Simulation summary

Compound; Space group; Case; Method; Remark; Result
ZnInGaO4; R3m; Ag on Zn's site, ordered model, charge +1, no free-carrier scattering, 1e20 defects/cm³; r2SCAN + T-matrix and Boltzmann transport; "this method missed its lab check on dopants that give free carriers; the real, disordered material conducts heat much less well"; "mean phonon-defect scattering rate at 0.5 THz (mass perturbation only) 0.0023 ns⁻¹; mean phonon-defect scattering rate at 1 THz (mass perturbation only) 0.044 ns⁻¹; mean phonon-defect scattering rate at 1.5 THz (mass perturbation only) 0.31 ns⁻¹; mean phonon-defect scattering rate at 2 THz (mass perturbation only) 1.6 ns⁻¹; mean phonon-defect scattering rate at 3 THz (mass perturbation only) 19 ns⁻¹; mean phonon-defect scattering rate at 4 THz (mass perturbation only) 30 ns⁻¹"
zinc-blende ZnSe; F-43m; Ge on Zn's site, neutral, 1e20 defects/cm³; HSE06 (partly with r2SCAN force constants) + T-matrix and Boltzmann transport; "the same calculation in r2SCAN missed its lab check; from a small supercell, whose images affect the defect strongly"; "mean phonon-defect scattering rate at 0.5 THz (mass perturbation only) 0.00024 ns⁻¹; mean phonon-defect scattering rate at 1 THz (mass perturbation only) 0.0056 ns⁻¹; mean phonon-defect scattering rate at 1.5 THz (mass perturbation only) 0.062 ns⁻¹; mean phonon-defect scattering rate at 2 THz (mass perturbation only) 0.49 ns⁻¹; mean phonon-defect scattering rate at 3 THz (mass perturbation only) 0.64 ns⁻¹"